Fr2NaGaClF5 [I4mm, No. 107] / N12 / electron effective mass m* 0.47 m_0